Calculated properties

With MACE-MPA-0 (machine-learned potential), we obtain for KMg4Sb3 [P4/mmm] a formation energy from the elements of -0.4 eV atom⁻¹.

With DFT-PBEsol, we obtain for Au2 Rh1 Sc1 [P4/mmm, #123] (-3% [110] uniaxial strain) a density of states within about 0.2 eV of the Fermi energy of 0.121 states/eV per atom and an axial stress under uniaxial loading (tensile positive) of -7.049 GPa.

With AM05, we obtain for Al1 Cs1 F6 Sn1 [P1, #1] an electron effective mass of 1.07 m0.

With hybrid DFT (HSE06), we obtain for Ag4Ti2SeSTe4 [Cm] a hole effective mass mh* harmonically averaged over directions of 0.534 m0.

With DFT (r2SCAN), we obtain for Heusler HfRu2Sn [Fm-3m] a bulk elastic modulus of 220 GPa.

With DFT-PBEsol, we obtain for Zn2AlBiO6 [R3] a lowest optical phonon frequency at Γ (imaginary shown as negative) of 118.5 1/cm.

With MACE-MPA-0 (machine-learned potential), we obtain for Fe1 O1 Pd1 Te1 [P4/nmm, #129] (remark: doubtful: this method may have relaxed the cell to another structure than the given one) a bulk elastic modulus of 91 GPa.

With TM, we obtain for MnAu5 [P-62m] (at 6 GPa) a theoretical band gap of 0.0 eV.

With DFT-PBEsol, we obtain for Al7 Pt1 [Fm-3m, #225] a formation energy from the elements of -0.2 eV atom⁻¹.

With DFT (r2SCAN), we obtain for Mg2 Se1 Te1 [I-42d, #122] a formation energy from the elements of -1.3 eV atom⁻¹.

With DFT (r2SCAN), we obtain for Nb2 Pt3 Zn1 [P4/mmm, #123] an a-axis lattice constant of 2.830 Å, a lattice parameter c of 11.61 Å, a mass per unit volume of 14.94 g/cm^3, a mean nearest-neighbour (NN) spacing of 2.751 Å and an average distance from Nb to its 12 nearest neighbors of 2.834 Å.

Calculations on Ga1 La1 Pd2 [R-3m, #166] with optB86b-vdW yield a density of states within about 0.2 eV of the Fermi energy of 0.518 states/eV per atom and a mean carrier speed at the Fermi energy of 5.539 10⁵ m/s.

Calculations on Cd1 Cs1 O4 Rb1 Zr1 [I-4, #82] with DFT (r2SCAN) (remark: doubtful: the cell and its end members may not have kept one structure) yield an enthalpy of mixing ΔH_mix from the I-4 end members Rb2CdZrO4 and Cs2CdZrO4 of 13.82 meV/atom.

Calculations on Hg1 N2 Sn1 [I-42d, #122] with PBEsol+SOC (remark: without LO-TO splitting) yield a maximum zone-center phonon frequency (no LO-TO splitting) of 651 1/cm.

Calculations on Cd4 Cu1 [I4/mmm, #139] with hybrid DFT (HSE06) yield a density of states within about 0.2 eV of the Fermi energy of 0.275 states/eV per atom.

Calculations on In1 La1 N1 [P4/nmm, #129] with DFT (r2SCAN) yield a volume per atom of 27 Å³/atom.

With DFT-PBEsol, we obtain for As4 Pb3 [P-43m, #215] a density of states within about 0.2 eV of the Fermi energy of 0.260 states/eV per atom, a Hill shear modulus of 13.44 GPa, a Young's modulus E in the Hill approximation of 34.79 GPa, an elastic constant C11 of 41.60 GPa, an elastic constant C12 of 21.44 GPa and an elastic constant C44 of 16.30 GPa.

Calculations on Ba2 La1 O4 Sr1 [C2/m, #12] with AM05 (remark: doubtful: it includes the strain energy of another functional's geometry) yield an enthalpy of mixing ΔH_mix from the C2/m end members Ba3LaO4 and Sr3LaO4 of -9.032 meV/atom.

With DFT (r2SCAN), we obtain for Ge3As4 [P-43m] a mass per unit volume of 5.274 g/cm^3, a mean nearest-neighbour (NN) spacing of 2.473 Å, an a-axis lattice constant of 5.462 Å and a mean distance d_avg of the 4 nearest atoms from the Ge site of 2.473 Å.

Calculations on As1 H4 P3 Ra4 [R3m, #160] with hybrid DFT (HSE06) (remark: doubtful: it includes the strain energy of another functional's geometry) yield a formation energy from the elements of -0.7 eV atom⁻¹.

Calculations on In2 N1 [I41/amd, #141] (constrained to the Sc2N lattice) with DFT (r2SCAN) yield a mean nearest-neighbour (NN) spacing of 2.230 Å and a mean distance d_avg of the 3 nearest atoms from the In site of 2.324 Å.

With optB88-vdW, we obtain for Au2 Ge1 Sn1 Te4 [Fmm2, #42] (constrained to the Ag2SnGeTe4 lattice) a theoretical band gap of 0.0 eV.

With DFT-PBEsol, we obtain for N2 O1 Si2 [Cmc21, #36] (applied [001]–[100] shear of +3.38%) a strain energy per atom of 2.454 meV/atom and a shear stress σs of 1.943 GPa.

With r2SCAN+D3(BJ), we obtain for Ba1 Ca1 O6 Ra1 Se1 [F-43m, #216] (remark: without LO-TO splitting) a maximum zone-center phonon frequency (no LO-TO splitting) of 702 1/cm.

With HISS, we obtain for Al3 Co2 Ta1 [Cmmm, #65] a lowest optical phonon frequency at Γ (imaginary shown as negative) of -45.20 1/cm.

Calculations on Al2 As1 O8 P1 [Cmmm, #65] with hybrid DFT (HSE06) yield a theoretical band gap of 4.1 eV.

Calculations on 3C-SiC (applied [110]–[001] shear of +2.25%) with DFT (LDA) yield a strain energy per atom of 4.068 meV/atom and a shear stress σs of 5.724 GPa.

Calculations on Ag2 S5 Sb2 Se1 [Cm, #8] with DFT-PBEsol yield a highest Γ-point phonon frequency of the simulation cell of 438.2 1/cm.

With hybrid DFT (HSE06), we obtain for Br4 I2 Rb2 Se1 [C2/m, #12] (remark: doubtful) an electron effective mass of 0.36 m0.

Calculations on spinel Sc2MgSe4 [Fd-3m] with TM (remark: doubtful: it includes the strain energy of another functional's geometry) yield a formation energy from the elements of -1.6 eV atom⁻¹.

With DFT (r2SCAN), we obtain for Hf1 O8 Si2 Sn1 [Cmmm, #65] (remark: without LO-TO splitting) a maximum zone-center phonon frequency (no LO-TO splitting) of 876 1/cm.

Calculations on Cs3OI [Pm-3m] with PET-MAD-S 1.6 (machine-learned potential) yield a speed of sound (longitudinal, polycrystalline) of 2.593 km/s, a shear sound speed (polycrystalline) of 1.447 km/s and a Debye characteristic temperature from elastic data of 140.5 K.